cubic CaVO3
functional: DFT-r2SCAN
energy of formation: -3.0 eV/atom

HgGeS [P3m1]
functional: rev-vdW-DF2
calculated band gap: 0.6 eV

ordered Ba0.5Sr0.5LiP [P-3m1, #164]
functional: DFT-r2SCAN
calculated smallest direct gap: 1.534 eV

MnGa2SbO8 [Cmmm, #65]
functional: DFT-r2SCAN
lattice constant a: 6.325 Å
lattice constant b: 6.462 Å
lattice constant c: 5.985 Å
density: 6.029 g/cm³
mean distance to the nearest neighbour: 1.904 Å
shortest distance from O to its first shell of neighbours: 1.858 Å

Sr2Pd4As3 [I-4m2], at 4 GPa
functional: mBEEF
density of states within about 0.2 eV of the Fermi level: 0.357 states/eV per atom

SnGe2 [C2221]
functional: SevenNet-0 (machine-learned potential)
shear modulus (Hill average): 7.55 GPa
Young's modulus (Hill average): 21.44 GPa
Poisson's ratio (Hill average): 0.420
Vickers hardness (empirical estimate): 1.139 GPa
longitudinal speed of sound in a polycrystal: 3.010 km/s
transverse speed of sound in a polycrystal: 1.115 km/s

MgZr4N5 [Immm, #71]
functional: LDA (VWN)
density of states within about 0.2 eV of the Fermi level: 0.251 states/eV per atom

BaOsF6 [R-3m, #166], pressurized to 10 GPa
functional: rMS-RPBEl
net moment: 0.2 μB/atom

LuFe2CoC [P4/mmm, #123]
functional: rVV10
remark: doubtful: the result may owe much to the strain of another method's geometry
largest spin moment on one atom: 1.071 μB

MnNi2Co [I4/mmm]
functional: SevenNet-l3i5 (machine-learned potential)
lowest optical phonon at the zone centre (negative if imaginary): 168.6 cm⁻¹

HfTi2N3 [C2/m, #12], (010) plane strained biaxially by -1%
functional: DFT-r2SCAN
longest distance from Ti to its first shell of neighbours: 2.243 Å
strain normal to the (010) plane: 0.416 %

CdBi2S4 [R-3m]
functional: rev-vdW-DF2
hole mass (harmonic mean over directions): 0.884 m_e

BiGaWO6 [P312]
functional: DFT-PBEsol
mean electron mass: 0.68 m_e

ordered AgCNTe0.5Se0.5 [P3m1, #156]
functional: MGGAC
calculated band gap: 2.0 eV

Nb2Co7 [C2/m, #12], pressurized to 15 GPa
functional: DFT-PBEsol
remark: doubtful
longest distance from Nb to its first shell of neighbours: 3.155 Å

Rb2CdGe [Cmcm, #63]
functional: PBE0
calculated band gap: 1.1 eV

AlB6As7 [R3]
functional: DFT-r2SCAN
hole mass (harmonic mean over directions): 0.227 m_e

TaTi2O6 [P-31c, #163]
functional: MACE-MPA-0 (machine-learned potential)
volume: 11 Å³/atom

Y2PN2 [I4/mmm, #139]
functional: DFT (LDA)
density of states within about 0.2 eV of the Fermi level: 0.431 states/eV per atom

Cu6TaVTe8 [P-4m2], +2% biaxial strain in the (110) plane
functional: DFT-r2SCAN
volume: 27 Å³/atom

Ba2InP2 [Cmc21, #36]
functional: optB88-vdW
calculated band gap: 0.0 eV

Sn2BiNbO6 [R3, #146], +1.5% strain applied along the [11-20] axis
functional: DFT-HSE06
calculated band gap: 2.6 eV

C34H24Te2 [C2/c, #15]
functional: SCAN+rVV10
mean electron mass: 1.26 m_e

Pb4HgTe5 [I4/mmm, #139]
functional: DFT-PBEsol
energy of formation: -0.3 eV/atom